Task: estimate the r²SCAN-D4//ωB97X-D3(BJ) result for gaseous NiF(dmamp) (name: (1-dimethylamino-2-methyl-2-propoxo)fluoronickel) (remark: the singlet is spin-contaminated, so the true gap may differ much).
Answer: electronic energy of the singlet state with respect to the triplet state 0.41 eV

Task: estimate the LDA result for Sn-alloyed polar Pca2₁ ZrO$_{2}$ with Sn on 12.5% of cation sites (unstressed, a single quasi-random Zr$_{28}$Sn$_{4}$O$_{64}$ supercell, uniform P reversal in which polar and spacer layers trade places) (remark: not checked against measurements).
Answer: end-point energy difference of the switching path (final minus initial) at fixed dopant arrangement 1.2 meV per formula unit and P$_{sp}$ (half the switching charge along c) 52.7 μC/cm2

Q: What does r²SCAN on r²SCAN+rVV10 geometries give for a surface Si atom (bonded to 3 Si, and to Al of the adsorbate; level with the adsorbate-free surface's top heavy atom) beside the adsorbed product of the step Si-H* + AlMe3 → Si-AlMe2* + CH4 on Si(100)-(2×1) with two H atoms per dimer, one at each end (surface concentration Γ = 0.85 nm⁻²) (remark: the product may have lower forms)?
A: The ground-state QTAIM charge of Si is -0.44 e and the Q$_{Bader}$ of Si (final state, incl. core-hole charge) is -1.57 e.

Task: estimate the r²SCAN+rVV10 result for monoclinic (P21/c) Hf0.5Zr0.5O2 with Be on 3.12% of the cation sites and compensating vacancies on 1.56% of the O sites (clamped to the polar phase's (001) plane at +2% biaxial strain, in its own lowest orientation, one quasi-random Zr16Hf15BeO63 cell).
Answer: Born effective charge Z* of Be (average) 2.03 e, Born effective charge Z* of Hf (average) 5.16 e, Born effective charge Z* of Zr (average) 5.22 e and Born effective charge Z* of O (average) -2.59 e

Task: estimate the transition-state theory on r²SCAN+rVV10 result for the reaction Mo(MeCp)(CO)2(NO) → Mo(MeCp)(CO)(NO)* + CO* (Mo(MeCp)(CO)2(NO) = dicarbonyl(methylcyclopentadienyl)(nitrosyl)molybdenum) at a full inhibitor layer of acetic acid (bound by AcOH → C2H3O2* + ½ H2; 7.4 per nm²) on clean (110) facet of W (in-plane cell area 1.48 nm², pressure of the gas 10 Pa) (remark: not checked against measurements; a product has no bond to the surface, and might desorb; the inhibitors move aside, over an unknown barrier; the product can fall back, so it assumes a further step that takes 1 s; with estimated vibrations).
Answer: log₁₀ of the net reaction rate per surface site (s⁻¹) at 150 °C, side reactions ignored -34.5, log₁₀ of the net reaction rate per surface site (s⁻¹) at 250 °C, side reactions ignored -31.4 and log₁₀ of the net reaction rate per surface site (s⁻¹) at 350 °C, side reactions ignored -29.2

Q: What does ωB97M-V/C-PCM//B3LYP-D4 give for the aqueous cleavage of the Ge-O bond of GeH2(GeH3)-OH (a cluster model of germanium) by HF2⁻ (3 further explicit waters, etchant at 1 mol/L, an alternative to the lowest path found, associative path) (remark: this method missed its lab check; rough, as a constrained structure stands in for a saddle)?
A: The activation free energy at 25 °C (largest rise from the reactants or any earlier minimum) is 68.8 kJ/mol.

Q: What does GGA-PBEsol give for polar orthorhombic (Pca21) Hf0.5Zr0.5O2 with W on 12.5% of the cation sites and compensating vacancies on 6.25% of the cation sites (stress-free, one quasi-random Zr14Hf12W4O64 cell, uniform polarization reversal through the tetragonal structure) (remark: the same calculation in r2SCAN+rVV10 missed its lab check; the polar phase is strongly distorted; the tetragonal structure is distorted; real films switch at far lower fields)?
A: The intrinsic coercive field for forward switching, from the steepest slope of the energy path is 28.4 MV/cm and the intrinsic coercive field for backward switching, from the steepest slope of the energy path is 26.8 MV/cm.

Q: What does rev-vdW-DF2 give for the band of the O-C stretch of C bonded to Mo and O (the lower in wavenumber of 2 such; one mode per cell) at the reacting site after the step Mo(CO)6 → Mo(CO)5* + CO on hydroxylated monoclinic HfO$_{2}$(-111) with terminal and bridging OH densities of 2.3 and 2.3 nm⁻² respectively (in-plane cell area of 1.3 nm²) (remark: not checked against measurements; the product may have lower forms)?
A: The infrared band strength per cell for out-of-plane polarisation is 15 km/mol.